cubic MgNi (Pm$\bar{3}$m, cubic), (110) slab, 6.4 Å thick film by SevenNet-l3i5 (machine-learned potential) → E$_{surf}$ 1.1 J m-2
hexagonal InNbTiC (P$\bar{6}$m2, hexagonal), (11$\bar{2}$0) slab, 6.3 Å thick film by PBE → E$_{surf}$ 2.1 J m-2
orthorhombic chromium arsenide, (010) slab, 5.4 Å thick film by r2SCAN (remark: doubtful: it includes the strain energy of another functional's geometry) → E$_{surf}$ 1.3 J m-2
orthorhombic AuCoSi$_2$ (Pmn2$_1$, orthorhombic), (100) slab, 7.0 Å thick film by LDA (remark: doubtful: it includes the strain energy of another functional's geometry) → E$_{surf}$ 1.7 J m-2
orthorhombic Ga$_3$P$_2$As (Imm2, orthorhombic), (010) slab, 11.7 Å thick film by LDA → E$_{surf}$ 1.0 J m-2
trigonal Cd$_2$CaAs$_2$ (P$\bar{3}$m1, trigonal), (11$\bar{2}$0) slab, 6.6 Å thick film by WC (remark: doubtful: it includes the strain energy of another functional's geometry) → E$_{surf}$ 0.8 J m-2
hexagonal MoNb$_2$CN$_2$ (P$\bar{6}$m2, hexagonal), (11$\bar{2}$0) slab, 7.4 Å thick film by r2SCAN (remark: doubtful: it includes the strain energy of another functional's geometry) → E$_{surf}$ 2.8 J m-2
monoclinic GeSiO$_4$ (P2$_1$, monoclinic), (001) slab, 7.0 Å thick film by SevenNet-0 (machine-learned potential) → E$_{surf}$ 1.4 J m-2
Mg6S3Te2Se (P31m), (10-10) surface, 6.4 Å film by PBE → E$_{surf}$ 0.4 J m-2
monoclinic Mo$_2$WTa$_2$ (C2/m, monoclinic), (100) slab, 13.1 Å thick film by PET-MAD-S 1.6 (machine-learned potential) → E$_{surf}$ 3.0 J m-2
rhombohedral BaCaS$_2$ (R$\bar{3}$m, rhombohedral), (11$\bar{2}$0) slab, 8.5 Å thick film by SevenNet-0+D3(BJ) (machine-learned potential) → E$_{surf}$ 0.9 J m-2
CuZn (R-3m), (10-10) surface, 4.5 Å film by MACE-MPA-0 (machine-learned potential) → E$_{surf}$ 0.9 J m-2
Cd2SeTe (P3m1), (11-20) surface, 6.6 Å film by PBEsol (remark: doubtful: it includes the strain energy of another functional's geometry) → E$_{surf}$ 0.3 J m-2
Zn3S2Se (P3m1), (11-20) surface, 5.8 Å film by PET-OMat-S (machine-learned potential) → E$_{surf}$ 0.4 J m-2
MoPt (Pmma), (001) surface, 9.8 Å film by PBE (remark: doubtful: it includes the strain energy of another functional's geometry) → E$_{surf}$ 2.2 J m-2
rhombohedral SnGe$_4$SeTe$_4$ (R3m, rhombohedral), (11$\bar{2}$0) slab, 8.4 Å thick film by PET-MAD-S 1.6 (machine-learned potential) → E$_{surf}$ 0.3 J m-2